Calculated properties

reaction MoH2Cp2* → MoH2(cyclo[CCHCHCHCH])(Cp)* + H* on Si-terminated tetragonal MoSi2(112) precovered with 6.1 Cl per nm², 1.65 nm² cell; rev-vdW-DF2 (remark: this method missed its lab check on clean surfaces' barriers; the surface itself rearranges; the layer rearranges into a higher form than its reference, and a lower one may exist; the search may have missed a lower arrangement of the layer; may include a further rebuilding of the surface); E_TS relative to the gas-phase reactant 0.94 eV
surface reaction AlCl3(ads) → AlCl2(ads) + Cl(ads) on Al/Sc-terminated Al3Sc(111) initially covered with N(CH3)2 at 4.3 per nm², 1.16 nm² cell; optB88-vdW//rev-vdW-DF2 (remark: the same calculation in rev-vdW-DF2 missed its lab check on clean surfaces' barriers; the saddle has no imaginary mode on a rigid slab; the surface itself rearranges); E_TS relative to the gas-phase reactant -1.10 eV
reaction Ru(dmpd)2* → Ru(dmpd)* + dmpd* on Ru(0001) precovered with 3.8 NH per nm², 1.59 nm² cell, dmpd: 2,4-dimethylpentadienyl; optB88-vdW//rev-vdW-DF2 (remark: the same calculation in rev-vdW-DF2 missed its lab check on clean surfaces' barriers; the path may rise further; any barrier to entering the layer is left out; only an estimate, as no saddle converged); E_TS relative to the gas-phase reactant -0.30 eV
the reaction Ir(CH2CHCH2)(CO)3* → Ir(CO)3* + CH2CHCH2* on Ir(211) precovered with 5.5 H per nm², 1.82 nm² cell; optB88-vdW//rev-vdW-DF2 (remark: the same calculation in rev-vdW-DF2 missed its lab check on clean surfaces' barriers; the barrier may be far too high, as the path may not begin at the reactant's lowest pose); E_TS relative to the gas-phase reactant -2.53 eV; TS energy shift, covered minus clean surface, gas-referenced 1.08 eV